Formula & Symmetry & Method & Ba 5p PDOS per atom integrated over occupied states & VBM-referenced center of mass of the occupied Ba 5p partial DOS [eV] & Al 3p PDOS per atom integrated over occupied states & VBM-referenced center of mass of the occupied Al 3p partial DOS [eV] & N 2p PDOS per atom integrated over occupied states & VBM-referenced center of mass of the occupied N 2p partial DOS [eV] \\
\hline
Ba$_3$AlN$_3$ & P6$_3$/m, No. 176 & DFT (r2SCAN) & 5.9 & -12.23 & 1.2 & -2.14 & 4.6 & -1.11 \\